crystal  symmetry  system  theory  remark  θD from elastic constants [K]
wurtzite SiGe  P6_3mc  -  DFT (r2SCAN)  -  475.2
InAl2Sb3  P3m1  -  DFT-PBE  -  245.7
TaVC2 (tantalum vanadium carbide)  P4/mmm  with the lattice vectors of TaNbC2  DFT (r2SCAN)  -  623.3
L21 Ru2FeSn  -  -  DFT-PBEsol  -  406.8
LiAgH2 (lithium silver hydride)  R-3m  -  PBE+D3  -  291.8
InAl4Sb5  Cm  -  SevenNet-l3i5 (machine-learned potential)  -  202.5
CSi5  P3m1  -  DFT-PBE  -  642.4
Pb2SnTiO6 (lead tin titanium oxide)  P4mm  -  DFT-PBEsol  doubtful  355.2